Computed values

Within r2SCAN+rVV10, Sr8AsP5 in I-4 is found to have a V/N of 28.2 Å^3/atom.

AuCu<sub>2</sub>Sc<sub>6</sub> in Immm was studied in r2SCAN, where its NN Cu–Cu separation equals 2.34 Å, its shortest Sc–Cu bond length equals 2.63 Å and its shortest Sc–Au bond length equals 2.84 Å.

Within r2SCAN, MgNa<sub>2</sub>S<sub>2</sub> in Ibam is found to have an average net Bader charge per Na atom of 0.86 e, an average net Bader charge per Mg atom of 1.66 e and an average net Bader charge per S atom of -1.69 e.

HgAg<sub>2</sub>GeSe<sub>2</sub>S<sub>2</sub> in C2 was studied in HSE06, where its calculated minimum direct band gap equals 1.08 eV, its calculated SOC-corrected band gap equals 1.04 eV and its calculated min. direct gap (incl. SOC) equals 1.04 eV.

Tb3MnB7 in Cmcm was studied in r2SCAN, where its DOS(E<sub>F</sub>) equals 0.21 per eV per atom.

Within r2SCAN shifted to the HSE06 gap, NpSc<sub>2</sub>Na<sub>3</sub>Se<sub>6</sub> in C2/m is found to have a refractive index n (λ → ∞) of 2.48, an electronic contribution to the dielectric constant of 6.15, a refractive index at 589 nm of 2.97, a long-wavelength refractive-index anisotropy of 0.303, an optical birefringence at 589 nm of 0.896 and a direct absorption edge (α = 1 μm⁻¹) of 1.90 eV.

CuLaP in P-6m2 was studied in r2SCAN, where its Cu quadrupolar coupling constant C<sub>Q</sub> (absolute value) equals 28.9 MHz, its Cu NQR frequency ν<sub>NQR</sub> (highest line) equals 14.4 MHz, its V<sub>zz</sub>(P) equals -2.12 ×10²¹ V/m² and its P quadrupolar asymmetry parameter η<sub>Q</sub> equals 0.00.

Within r2SCAN, Nb<sub>4</sub>TaBa<sub>2</sub>O<sub>9</sub> in P4/mmm is found to have a hyperbolic bandwidth of 0.51 eV and a mean imaginary dielectric constant ε₂ due to interband transitions at wavelengths of 800 to 2500 nm of 7.5.

Zn<sub>3</sub>Sc in Fm-3m was studied in r2SCAN, where its volume-specific absorption cross-section σ<sub>abs</sub>/V of a small sphere in H₂O (400–700 nm) equals 13 μm²/μm³ and its volume-specific absorption cross-section σ<sub>abs</sub>/V of a small sphere in H₂O (700–1350 nm) equals 7.1 μm²/μm³.

CrCs<sub>2</sub>H<sub>4</sub>F<sub>10</sub> in P2<sub>1</sub>/c was studied in r2SCAN+U, where its Cs 5p orbital occupancy per atom equals 6.0, its band center ε_5p − E<sub>VBM</sub> of occupied Cs states equals -4.84 eV, its Cr 3d orbital occupancy per atom equals 3.7, its band center ε_3d − E<sub>VBM</sub> of occupied Cr states equals -3.16 eV, its H 1s orbital occupancy per atom equals 0.3 and its band center ε_1s − E<sub>VBM</sub> of occupied H states equals -6.36 eV.

Y6C2Bi3 in I4/mmm was studied in r2SCAN+rVV10, where its heat of formation equals -0.81 eV per atom.

In<sub>5</sub>Ce<sub>3</sub> in Cmcm was studied in r2SCAN, where its mean Bader atomic volume of cerium equals 24.6 Å³ and its mean Bader atomic volume of indium equals 30.7 Å³.

Within r2SCAN+rVV10, YCeSe<sub>2</sub> in R-3m is found to have a V/N of 25.3 Å^3/atom.

C<sub>12</sub>H<sub>8</sub>O<sub>2</sub>N<sub>4</sub> in C2/m was studied in r2SCAN+rVV10, where its stiffness coefficient c<sub>44</sub> equals 1.9 GPa, its stiffness coefficient c<sub>55</sub> equals 9.8 GPa, its stiffness coefficient c<sub>66</sub> equals 1.3 GPa, its stiffness coefficient c<sub>15</sub> equals 0.6 GPa, its stiffness coefficient c<sub>25</sub> equals -0.3 GPa and its stiffness coefficient c<sub>35</sub> equals 0.1 GPa.

RuLaGe in I4/mmm was studied in r2SCAN, where its heat of formation equals -0.75 eV per atom.

CoLa<sub>2</sub>GeO<sub>6</sub> in R-3 was studied in r2SCAN+U, where its magnetization M equals 0.00 μB per atom.

Ni5Ir2Zn in Fmm2 was studied in r2SCAN, where its mean Bader atomic volume of nickel equals 10.6 Å³, its mean Bader atomic volume of iridium equals 16.0 Å³ and its mean Bader atomic volume of zinc equals 10.4 Å³.

IrNi<sub>4</sub>Y<sub>2</sub>Ge<sub>3</sub> in P-4m2 was studied in r2SCAN, where its volume-specific absorption cross-section σ<sub>abs</sub>/V of a small sphere in H₂O (400–700 nm) equals 20 μm²/μm³ and its volume-specific absorption cross-section σ<sub>abs</sub>/V of a small sphere in H₂O (700–1350 nm) equals 6.0 μm²/μm³.

Within HSE06, Mg5Sb3 in Cm is found to have a calculated band gap of 0.81 eV.

C<sub>8</sub>H<sub>6</sub>Cl<sub>2</sub>Cu<sub>2</sub>N<sub>4</sub> in P2<sub>1</sub>/c was studied in r2SCAN+rVV10, where its stiffness coefficient c<sub>44</sub> equals 14.7 GPa, its stiffness coefficient c<sub>55</sub> equals 10.7 GPa, its stiffness coefficient c<sub>66</sub> equals 24.1 GPa, its stiffness coefficient c<sub>15</sub> equals -5.2 GPa, its stiffness coefficient c<sub>25</sub> equals -1.2 GPa and its stiffness coefficient c<sub>35</sub> equals -7.0 GPa.

Within r2SCAN, In<sub>3</sub>Ru<sub>2</sub>La<sub>2</sub> in P-1 is found to have an unscreened plasma frequency of 2.44 eV, a root-mean-square Fermi velocity of 4.01 ×10⁵ m/s, a figure of merit ρ<sub>0λ</sub> of 35.8 ×10⁻¹⁶ Ω m², a minimum plasma energy ħω_p of 1.87 eV, a ħω_p (max) of 3.07 eV and an electrical resistivity times electron mean free path (ρ·λ) for transport along the best axis of 24.1 ×10⁻¹⁶ Ω m².

Er2NiAs2 in P63/mmc was studied in r2SCAN, where its mean Bader atomic volume of erbium equals 15.6 Å³, its mean Bader atomic volume of nickel equals 14.9 Å³ and its mean Bader atomic volume of arsenic equals 26.8 Å³.

Within r2SCAN+rVV10, TlCmS2 in R-3m is found to have a V/N of 26.8 Å^3/atom.

ScCuTlBr<sub>6</sub> in C2 was studied in r2SCAN+rVV10 shifted to the HSE06 gap, where its refractive index n (λ → ∞) equals 2.29, its electronic contribution to the dielectric constant equals 5.22, its refractive index at 589 nm equals 1.90, its long-wavelength refractive-index anisotropy equals 0.214, its optical birefringence at 589 nm equals 0.399 and its direct absorption edge (α = 1 μm⁻¹) equals 1.41 eV.